Computed values

Task: estimate the r2SCAN+rVV10//rev-vdW-DF2 result for the reaction H2O* → OH* + H* on Mo(110) precovered with 10.7 F per nm² (1.12 nm² cell) (remark: the same calculation in rev-vdW-DF2 missed its lab check on clean surfaces' barriers; the layer has a lower arrangement that the search missed; the barrier may be too high, as the path starts above the reactants' lowest state; any barrier to entering the layer is left out).
Answer: TS energy vs. gas-phase reactant -0.16 eV

Q: What does rev-vdW-DF2 give for the reaction Ru(acac)3* → Ru(CH3C(O)CHC(CH2)O)(acac)2* + H* on Ru(0001) precovered with 7.5 H per nm² (1.59 nm² cell, acac: acetylacetonate) (remark: this method missed its lab check on clean surfaces' barriers; any barrier to entering the layer is left out)?
A: The TS energy vs. gas-phase reactant is -2.61 eV.

Task: estimate the optB88-vdW//rev-vdW-DF2 result for RhCl(CO)2* → RhCl(CO)* + CO* on Rh(111) precovered with 9.9 Si atoms/nm² (surface cell area 1.01 nm²) (remark: the same calculation in rev-vdW-DF2 missed its lab check on clean surfaces' barriers).
Answer: TS energy vs. gas-phase reactant -2.66 eV and coverage-induced shift of the transition-state energy from its clean-surface value, both relative to the gas phase 0.60 eV